DFT results

Q: What does HISS give for the Pd_{Si} defect in α-quartz SiO2 (net spin 2 μB at charge 0 and 1 μB at charge -1, in a metastable form at charge 0) (remark: a lower state was found; this method missed its lab check)?
A: The transition level above valence band (0/-1) is 3.06 eV and the transition level below conduction band (0/-1) is 5.91 eV.

Q: What does dielectric-dependent range-separated hybrid r2SCAN give for interstitial vanadium inside the layer in free-standing monolayer 2H-MoS2 (remark: the same atoms are lower as another defect; such values missed their lab check)?
A: The transition level above valence band (+1/0) is 0.77 eV, the transition level below conduction band (+1/0) is 1.98 eV, the transition level relative to the vacuum level (+1/0) is -5.88 eV, the transition level above valence band (0/-1) is 1.67 eV, the transition level below conduction band (0/-1) is 1.09 eV and the transition level relative to the vacuum level (0/-1) is -4.99 eV.

Task: estimate the DD-r2SCAN result for Na on In's site in bixbyite In2O3 [Ia-3] (in its lowest form at each charge) (remark: its two charges lie on unlike sites or axes; not checked against measurements).
Answer: transition level above valence band (0/-2) 1.92 eV, pressure coefficient of the transition level's height above the valence band (0/-2) 10 meV/GPa and pressure coefficient of the transition level's depth below the conduction band (0/-2) 26 meV/GPa

Q: What does G0W0@r2SCAN + r2SCAN relaxation energies give for Ca on C's site in 4H-SiC [P63mc] (on the 2b site with 4 Si neighbours at a mean 1.88 Å) (remark: an unsure finite-size correction; the host's gap may be too narrow; not converged with the cell's size; not checked against measurements)?
A: The transition level above valence band (+4/+3) is 0.39 eV and the transition level above valence band (+3/+2) is 1.02 eV.

Task: estimate the DD-RSH-CAM result for the N_{F} defect in fluorite CaF2 (remark: the host's gap may be too wide).
Answer: transition level above valence band (+2/+1) 5.00 eV, transition level below conduction band (+2/+1) 8.35 eV, transition level above valence band (+1/0) 6.05 eV, transition level below conduction band (+1/0) 7.29 eV, transition level above valence band (0/-1) 8.92 eV and transition level below conduction band (0/-1) 4.43 eV

Q: What does G0W0@r2SCAN + r2SCAN+rVV10 relaxation energies give for the Ti_{Mo} defect in hexagonal MoTe2 (remark: less sure for a partly filled d or f shell; not converged with the cell's size; not checked against measurements)?
A: The transition level above valence band (-1/-2) is 0.65 eV.

Q: What does r2SCAN+rVV10+SOC give for free-standing InSe monolayer with an Sb adatom (remark: the same atoms are lower as another defect; such values missed their lab check)?
A: The transition level above valence band (0/-1) is 1.34 eV, the transition level below conduction band (0/-1) is 0.71 eV and the transition level relative to the vacuum level (0/-1) is -4.90 eV.

Task: estimate the HSE06 result for the As_{i} defect in α-quartz GeO2 [P3121, trigonal] (remark: a lower state may be missing; the host's gap may be too narrow; this method missed its lab check).
Answer: transition level above valence band (+3/+1) 2.76 eV, transition level below conduction band (+3/+1) 3.10 eV, transition level above valence band (+1/-1) 4.32 eV and transition level below conduction band (+1/-1) 1.53 eV

Q: What does G0W0@r2SCAN + r2SCAN relaxation energies give for Ti on Y's site in rhombohedral YOF [R-3m] (remark: less sure for a partly filled d or f shell; the host's gap may be too narrow; not converged with the cell's size; not checked against measurements)?
A: The transition level above valence band (+1/0) is 4.50 eV.

Task: estimate the r2SCAN+rVV10+SOC result for interstitial N inside the layer in free-standing monolayer 2H-MoSe2 (remark: the same atoms are lower as another defect; such values missed their lab check).
Answer: transition level above valence band (+1/0) 0.05 eV, transition level below conduction band (+1/0) 1.41 eV, transition level relative to the vacuum level (+1/0) -5.43 eV, transition level above valence band (0/-1) 1.70 eV, transition level below conduction band (0/-1) -0.24 eV and transition level relative to the vacuum level (0/-1) -3.78 eV

Q: What does HSE06 give for the Mg_{i} defect in cubic Sc2O3 (remark: a lower state may be missing; the carriers may be the host's own; the host's gap may be too narrow; this method missed its lab check)?
A: The transition level above valence band (+2/+1) is 4.85 eV, the transition level below conduction band (+2/+1) is 0.87 eV, the transition level above valence band (+1/0) is 5.14 eV and the transition level below conduction band (+1/0) is 0.59 eV.

Q: What does r²SCAN give for a vacancy of S in zinc-blende ZnS [F-43m] (in its lowest form at each charge) (remark: not checked against measurements)?
A: The transition level above valence band (0/-1) is 2.51 eV, the pressure coefficient of the transition level's height above the valence band (0/-1) is -32 meV/GPa and the pressure coefficient of the transition level's depth below the conduction band (0/-1) is 90 meV/GPa.

Q: What does DD-RSH-CAM give for the Li_{Zr} defect in tetragonal ZrO2?
A: The transition level above valence band (+2/-1) is 1.92 eV, the transition level below conduction band (+2/-1) is 4.75 eV, the transition level above valence band (-1/-3) is 2.49 eV and the transition level below conduction band (-1/-3) is 4.17 eV.

Task: estimate the rev-vdW-DF2 result for Cu substituting for W in free-standing monolayer 2H-WS2 (remark: such values missed their lab check).
Answer: transition level above valence band (-1/-2) 2.15 eV, transition level below conduction band (-1/-2) -0.28 eV and transition level relative to the vacuum level (-1/-2) -3.78 eV

Task: estimate the HSE06 result for the N_O defect in a-Ga-Zn-O (Ga/Zn = 1/5) (at an O site originally bonded to Ga at 1.82 Å, Ga at 1.84 Å, Zn at 1.98 Å) (remark: a learned potential made the glass; not checked against measurements, and a related check on crystals missed; one site in one model).
Answer: transition level above valence band (+1/-1) 0.70 eV

Q: What does HSE06 give for the W_{C} defect in cubic diamond (C) (in its lowest form at each charge)?
A: The transition level above valence band (+1/0) is 1.25 eV, the pressure coefficient of the transition level's height above the valence band (+1/0) is 1 meV/GPa and the pressure coefficient of the transition level's depth below the conduction band (+1/0) is 4 meV/GPa.

Q: What does r2SCAN with HSE06 band edges give for Ag on Si's site in Si2ON2 [Cmc21] (remark: less sure for a partly filled d or f shell; an unsure finite-size correction; the host's gap may be too narrow)?
A: The transition level above valence band (-2/-3) is 4.55 eV and the transition level below conduction band (-2/-3) is 2.07 eV.

Q: What does HISS give for the V_{O} defect in ferroelectric orthorhombic HfO2 (on the O site with 4 Hf neighbours at a mean 2.18 Å, net spin 1 μB at charge -1 and 0 μB at charge -2) (remark: this method missed its lab check)?
A: The transition level above valence band (-1/-2) is 6.28 eV and the transition level below conduction band (-1/-2) is 0.69 eV.

Q: What does HSEsol give for a Hf_{In}-Li_{Zn} pair in InGaZnO4 [P2/m, monoclinic] (with its cations ordered, in its lowest form at each charge) (remark: the pair may not be bound; one charge would lose its carrier to a band; not checked against measurements)?
A: The transition level above valence band (+2/+1) is -0.04 eV, the pressure coefficient of the transition level's height above the valence band (+2/+1) is -26 meV/GPa and the pressure coefficient of the transition level's depth below the conduction band (+2/+1) is 48 meV/GPa.

Q: What does r2SCAN with HSE06 band edges give for the B_{N} defect in YAl3N4 [Cm, monoclinic] (an ordered alloy, on the 2a site with 2 Al + 2 Y neighbours at a mean 1.99 Å) (remark: an unsure finite-size correction; the host's gap may be too narrow)?
A: The transition level above valence band (+5/+4) is 0.69 eV, the transition level below conduction band (+5/+4) is 3.02 eV, the transition level above valence band (+4/+2) is 0.85 eV and the transition level below conduction band (+4/+2) is 2.86 eV.

Task: estimate the r2SCAN+rVV10 result for substitutional point defect Cr_N in an unsupported h-BN monolayer (remark: such values missed their lab check).
Answer: transition level above valence band (+2/+1) -1.35 eV, transition level relative to the vacuum level (+2/+1) -7.39 eV, transition level above valence band (+1/0) 1.08 eV, transition level relative to the vacuum level (+1/0) -4.96 eV, transition level above valence band (0/-1) 3.95 eV and transition level relative to the vacuum level (0/-1) -2.09 eV

Q: What does HISS give for F on N's site next to a vacancy of Ga in wurtzite GaN [P63mc] (net spin 1 μB at charge 0 and 0 μB at charge -1) (remark: this method missed its lab check)?
A: The transition level above valence band (0/-1) is 1.97 eV and the transition level below conduction band (0/-1) is 2.09 eV.

Q: What does r²SCAN give for a vacancy of Ge next to interstitial F in diamond-cubic Ge [Fd-3m] (net spin 2 μB at charge -1 and 1 μB at charge -2) (remark: the spin is unsure; this method missed its lab check)?
A: The transition level above valence band (-1/-2) is 0.37 eV and the transition level below conduction band (-1/-2) is 0.08 eV.

Task: estimate the r2SCAN with HSE06 band edges + a polaron self-interaction correction result for Ca on Ga's site in β-Ga2O3 [C2/m] (on the 4i site with 6 O neighbours at a mean 2.00 Å) (remark: the host's gap may be too narrow; this method missed its lab check).
Answer: transition level above valence band (0/-1) 1.24 eV and transition level below conduction band (0/-1) 2.96 eV

Q: What does HSE06 give for the Ir_{Si} defect in beta-Si3N4 (remark: spin-orbit coupling matters here, and is left out; less sure for a partly filled d or f shell; the host's gap may be too narrow)?
A: The transition level above valence band (-3/-4) is 4.03 eV and the transition level below conduction band (-3/-4) is 1.73 eV.

Task: estimate the dielectric-dependent range-separated hybrid r2SCAN result for interstitial Pt inside the layer in free-standing monolayer 2H-WSe2 (remark: the same atoms are lower as another defect; such values missed their lab check).
Answer: transition level above valence band (+1/0) 0.46 eV, transition level below conduction band (+1/0) 2.11 eV, transition level relative to the vacuum level (+1/0) -5.30 eV, transition level above valence band (0/-1) 1.99 eV, transition level below conduction band (0/-1) 0.59 eV and transition level relative to the vacuum level (0/-1) -3.78 eV

Task: estimate the r2SCAN with HSE06 band edges + a hydrogenic model with r2SCAN's band mass result for the Ta_{Sn} defect in cassiterite (SnO2) (remark: spin-orbit coupling matters here, and is left out; less sure for a partly filled d or f shell; the host's gap may be too narrow; this method missed its lab check).
Answer: transition level above valence band (+1/0) 2.83 eV and transition level below conduction band (+1/0) 0.02 eV

Q: What does r2SCAN+rVV10 with HSE06 band edges give for C on S's site in wurtzite CdS [P63mc] (remark: a charge may not be stable)?
A: The transition level above valence band (-1/-2) is 2.05 eV and the transition level below conduction band (-1/-2) is 0.18 eV.

Task: estimate the HISS result for Ga on Si's site next to Pt on Si's site in diamond cubic Si [Fd-3m] (net spin 0 μB at charge +1 and 1 μB at charge 0) (remark: this method missed its lab check).
Answer: transition level above valence band (+1/0) 0.53 eV and transition level below conduction band (+1/0) 0.89 eV

Q: What does HSE06 give for C-for-S substitution in a freestanding 1T-phase SnS2 monolayer (remark: the same atoms are lower as another defect; such values missed their lab check)?
A: The transition level above valence band (+1/0) is 1.61 eV, the transition level below conduction band (+1/0) is 0.91 eV and the transition level relative to the vacuum level (+1/0) is -5.83 eV.

Q: What does r2SCAN+rVV10+SOC give for tungsten atom replacing silicon in a free-standing WSi2N4 monolayer (remark: an unsure charge correction; such values missed their lab check)?
A: The transition level above valence band (-1/-2) is 2.81 eV, the transition level below conduction band (-1/-2) is -0.58 eV and the transition level relative to the vacuum level (-1/-2) is -2.41 eV.

Q: What does dielectric-dependent range-separated hybrid r2SCAN give for N at the Se site of a free-standing 2H-phase Janus WSSe monolayer (remark: such values missed their lab check)?
A: The transition level above valence band (+1/0) is 0.19 eV, the transition level below conduction band (+1/0) is 2.58 eV, the transition level relative to the vacuum level (+1/0) is -5.93 eV, the transition level above valence band (0/-1) is 1.21 eV, the transition level below conduction band (0/-1) is 1.55 eV and the transition level relative to the vacuum level (0/-1) is -4.91 eV.